formula & symmetry & system & functional & remark & result \\
\hline
sodium cadmium arsenide (Na₄CdAs₂) & R-3m & (11-20) surface, 7.7 Å thick layer & HSE06 & - & surface energy 0.37 J/m² \\
intermetallic RhPt₃ & R-3m & (11-20) surface, 8.2 Å thick layer & r²SCAN+SOC & doubtful: it includes the strain energy of another functional's geometry & surface energy 2.21 J/m² \\
intermetallic Mg₃Au₂Ag₂ & C2/m & In_Mg (next to 2 Ag, 6 Au and 6 Mg), 1 of 12 replaced & MS-PBEl & - & density of states within about 0.4 eV of the Fermi level 0.271 states/eV per atom \\
Ca₂K₂PAs & P4mm & S_As, 1 of 4 replaced & HSE06 & doubtful: it includes the strain energy of another functional's geometry & substitution energy -0.35 eV \\
intermetallic Fe₁₀GaAl₅ & C2 & V_Fe× (11-fold site), 32-atom supercell, elemental reference states & BEEF-vdW & doubtful: it includes the strain energy of another functional's geometry & defect formation energy 0.93 eV \\
Zn₄Cd₂STeSe₄ & Cm & - & revPBE0 & - & theoretical band gap 2.35 eV \\
Mg2Hf3TiO10 & Cm & - & r²SCAN & - & energy of formation -3.57 eV per atom \\
zirconium titanium telluride (ZrTiTe₄) & P2/m & - & HSE06+D3(BJ) & doubtful & density of states within about 0.4 eV of the Fermi level 0.233 states/eV per atom \\
Cd4SSe2Te & Amm2 & neutral Se vacancy, 32-atom cell, from the pure elements & PBEsol & - & defect formation energy 2.28 eV \\
intermetallic TiNi₂CuAl₂ & Amm2 & (010) surface, 8.5 Å thick layer & HSE06 & - & theoretical band gap 0.00 eV \\
3R-InAgO₂ & - & Ca_In, 1 of 7 replaced & PBEsol & doubtful: the moment doesn't fit the electron count, so bands are partly filled on this k-mesh & net spin moment of the cell 0.768 μB; largest spin moment on one atom 0.057 μB \\
intermetallic WCrMn₄ & F-43m & Mn_W×, 24-atom supercell, elemental reference states & MACE-MPA-0 (machine-learned potential) & doubtful: the cells may differ in a second way, such as a distortion that only some of them made, so their differences needn't come from the stated change & defect formation energy 0.47 eV \\
intermetallic NbAu₂ & P6/mmm & Ta_Nb, 1 of 9 replaced & r²SCAN & - & density of states within about 0.4 eV of the Fermi level 0.342 states/eV per atom \\
intermetallic TaNbPt₄Al₁₀ & Cmmm & - & MS0 & - & volume 15.1 Å³ per atom \\
Y2GaTe & Cmcm & (001) surface, 4.1 Å film & LDA & - & work function 3.21 eV \\
intermetallic FePtPdNi & R3m & - & PBEsol+DMFT & - & largest lasting moment of a d shell in the paramagnet 2.687 μB; largest instantaneous moment of a d shell 2.874 μB \\